NiCo3 in P-6m2 / PBEsol / a 2.454 angstrom / unit cell dimension c 7.939 angstrom
Ga2V2Nb in P4/mbm, neutral vanadium on the Nb site, supercell size: 30 atoms, reference: pure elements / r2SCAN / defect formation energy 0.44 eV
Si7C in I-42m, (100) surface, 7.8 Å film / PBEsol / vacuum work function 4.81 eV
TiSn2S4Se2 in C2/m / r²SCAN+D3(BJ) / bulk modulus K 35 GPa